Computed values

Within HSE06 hybrid DFT, Sc on the B site in c-boron arsenide (spin magnetic moments of 1 and 0 μB in charge states +1 and 0, respectively) (remark: it has rearranged away from the named sites; from an extrapolated curve; such values missed their lab check) is found to have a relaxation energy (charge +1, from the geometry of charge 0) of 0.44 eV and a Huang Rhys factor (charge +1, from the geometry of charge 0) of 26.
The reaction O-Zr(NEtMe)3* + H → O-Zr(NEtMe)2(NMeCHMe)* + H2 (hydrogen abstraction by a radical; following O-H* + Zr(NEtMe)4 → O-Zr(NEtMe)3* + HNEtMe; the grafted Zr is bonded to one O and one OH of the surface) on OH-terminated α-cristobalite SiO₂(101) with 4.9 OH nm⁻² as single silanols (simulation cell of area 1.63 nm²) was studied in rev-vdW-DF2//r²SCAN+rVV10 (remark: not checked against measurements; the saddle may be that of another motion), where its activation barrier (from the adsorbed state) equals 0.05 eV, its transition-state energy (relative to the separated reactants) equals -0.13 eV, its reverse barrier (from the adsorbed products) equals 0.86 eV and its overall barrier (largest rise from any state to a later one, desorption included) equals 0.05 eV.